formula, system, functional, remark, result
a-HfO2 slab with 6.7 surface OH per nm², "reaction Hf(NMe2)4 → HfC8H24N4(H)* (in which the surface's O-H bond parts, with what it took from the surface in brackets; Hf(NMe2)4 = tetrakis(dimethylamido)hafnium) at a full inhibitor layer of (3-aminopropyl)triethoxysilane (bound by APTES + H* → SiC7H18NO2* + C2H6O; 1.7 per nm²), 1.19 nm² of surface per supercell", optB88-vdW//r2SCAN+rVV10, not checked against measurements; one patch of a glass that a learned potential made, "ΔE, separated reactants → adsorbed products -0.79 eV"
Si(100)-(2×1) with one Si–OH and one Si–H per dimer and all Si–OH sites along the same edge of the row, "reaction Si-H* + RuCp2 → Si-Ru(C5H5)* + CpH (with further changes of bonds; RuCp2 = bis(cyclopentadienyl)ruthenium), 1.18 nm² of surface per supercell", HSE06-D3(BJ)//r2SCAN+rVV10, not checked against measurements, "ΔE, separated reactants → separated products, annealed surface 0.53 eV"